Simulation summary

With r²SCAN, we obtain for BaTiS$_3$ in P6$_3$mc, #186 an E$_{form}$ of -1.94 eV/atom.